Simulation summary

When Fe2P-type Pt2Ge (r2SCAN structure) is calculated with LAK + Boltzmann transport with a constant mean free path (remark: not checked against measurements), the [ρ(B) − ρ(0)]/ρ(0) (orbital, B ⊥ J, mean of three axes, Bλ = 100 T nm) is 1.7 %, the [ρ(B) − ρ(0)]/ρ(0) (orbital, B ⊥ J, mean of three axes, Bλ = 1000 T nm) is 52 %, the longitudinal orbital magnetoresistance Δρ/ρ at Bℓ = 100 T nm, averaged over three axes is 0.51 % and the longitudinal orbital magnetoresistance Δρ/ρ at Bℓ = 1000 T nm, averaged over three axes is 12 %. When the reaction W(C2H5)F4* → WF4* + C2H5* on W(110) is calculated with harmonic transition-state theory on rev-vdW-DF2 (remark: this method missed its lab check on barriers), the log10(kf/s⁻¹) at 200 °C is 10.0, the log10(kf/s⁻¹) at 300 °C is 10.4, the log10(kf/s⁻¹) at 400 °C is 10.7 and the log₁₀(k_−1/s⁻¹), reverse step, per site with θ = 1 for each reacting adsorbate, T = 300 °C is 3.7. We ran r2SCAN+rVV10 on rescaled r2SCAN geometries on O at a vacancy trap on the Ni sublattice of trinickel silicide in Pm-3m, no. 221 (remark: not checked against measurements) and found that its log10 of the vacancy concentration per host atom required to trap 50% of the O at 100 °C is -21.6, its log10 of the vacancy concentration per host atom required to trap 50% of the O at 400 °C is -12.4 and its log10 of the vacancy concentration per host atom required to trap 50% of the O at 800 °C is -8.2. When the Au_Al defect in sapphire (alumina) (in its lowest form at each charge) is calculated with HSE06 (remark: not checked against measurements), the (-/2-) CTL above the VBM is 4.13 eV, the pressure coefficient of the (-1/-2) transition level relative to the valence band maximum is 19 meV/GPa and the pressure derivative of the (-1/-2) level depth below the conduction-band minimum is 32 meV/GPa.